tetragonal GaZn2CuTe4 [I-42m] by hybrid DFT (HSE06) → calculated E_gap 1.70 eV
(001) tetragonal Al3AgAs2Se2 surface [P-4m2] by r2SCAN+rVV10 → χ (semilocal DFT) 3.40 eV, semilocal ionisation potential IP = E_vac − E_V 5.06 eV
monoclinic GaSiO3 [C2/c] by r2SCAN+rVV10 → net spin moment 0.00 μB/atom
(11-21) trigonal ordered MgTe0.8Se0.2 surface [P3m1] by r2SCAN+rVV10 → specific surface energy 0.49 J m-2